First-principles data

With GGA-PBE, we obtain for Cd6SSe5 (P3m1) a theoretical smallest direct gap of 0.559 eV.
Calculations on WMoSe2Te2 (Cm) with rev-vdW-DF2 yield a theoretical band gap of 0.76 eV.
With AM05, we obtain for a sheet of Ga2SeS a formation energy of -0.62 eV per atom.
With GGA-PBEsol, we obtain for TaHfSi (No. 62) a formation energy of -0.74 eV per atom.
With GGA-PBE, we obtain for ZnMnPI (No. 156) (remark: not the ground state) a lattice constant a of 3.876 Å, a lattice constant c of 7.232 Å, a density of 4.909 g/cm³ and a mean distance to the nearest neighbour of 2.559 Å.
With GGA-PBEsol, we obtain for NiPdGeSi (No. 99) (+0.8% biaxial strain in the (100) plane) a volume of 13.5 Å³ per atom.
Calculations on CO2 (C2) (-3% biaxial strain in the (001) plane) with PET-MAD-S 1.6+D3(BJ) (machine-learned potential) yield an energy relative to the unstrained cell of 15.63 meV/atom and a mean in-plane stress, positive in tension of -9.544 GPa.
Calculations on ReW2O9 (No. 164) (+1.6% biaxial strain in the (0001) plane) with PET-MAD-S 1.6 (machine-learned potential) yield a volume of 13.7 Å³ per atom.